Simulation summary

Crystal; Case; Method; Remark; Hf 4f7/2 BE (vs. E_vac of the adsorbate-free surface, one-point calibration to experiment) [eV]
hydroxylated monoclinic HfO2(001) surface (7.6 bridging OH/nm²); "surface Hf atom (bonded to 5 O, and to F of the adsorbate; 1.2 Å below the adsorbate-free surface's top heavy atom) beside reacted MoF6 (split into F5MoO (with O from the slab, on Hf) and F (on Hf)), coverage 0.95 per nm²"; r2SCAN ΔSCF on r2SCAN+rVV10 geometries; "its lab check passed, but had no case like this; its calibration, in a metal, may not carry over; other products may be lower; less sure for a transition metal in a compound"; 22.03